Simulation summary

Task: estimate the r2SCAN meta-GGA result for the (100) GdCoSi₃ surface in No. 107 (outermost layer GdCoSi₃, subsurface GdCoSi₃).
Answer: on-site magnetic moment μ of the outermost Gd atoms 7.06 μ_B

Task: estimate the r2SCAN meta-GGA result for the (010) SrCaCu(PO₄)₂ surface in No. 2 (outermost layer O (out of SrO), subsurface PO (out of CaPO₂), O, CaO (out of CaPO₂), O, Sr (out of SrO) and Cu).
Answer: on-site magnetic moment μ of the outermost Cu atoms 0.55 μ_B

Task: estimate the r2SCAN meta-GGA result for the (110) surface of CaCo2Ga3 in Cmcm (ending in half a plane of Ga over half a plane of Ga and Ca).
Answer: on-site magnetic moment μ of the outermost Co atoms 1.57 μ_B

Task: estimate the r2SCAN+U result for the (110) surface of Ba2MnSi2O7 in C2/c (ending in O over O and BaSi).
Answer: on-site magnetic moment μ of the outermost Mn atoms 4.04 μ_B

Task: estimate the r2SCAN meta-GGA result for the (110) TiMo₃N₄ surface in No. 221 (outermost layer half a plane of Mo₂N₂, subsurface TiMoN₂).
Answer: on-site magnetic moment μ of the outermost Mo atoms 0.03 μ_B

Q: What does r2SCAN+U give for the (11-1) MoSi₂O₆ surface in No. 15 (outermost layer O, subsurface Si)?
A: The on-site magnetic moment μ of the outermost Mo atoms is 1.04 μ_B.

Q: What does r2SCAN meta-GGA give for the (110) surface of MgRuO4 in P2/c (ending in 4 O over Mg2Ru2)?
A: The on-site magnetic moment μ of the outermost Ru atoms is 0.45 μ_B.

Task: estimate the r2SCAN meta-GGA result for the (100) VCr₂Ga surface in No. 40 (outermost layer half a plane of Cr, subsurface VCrGa, pattern: 1 of 2 that end so).
Answer: on-site magnetic moment μ of the outermost Cr atoms 3.46 μ_B and on-site magnetic moment μ of the outermost V atoms 1.94 μ_B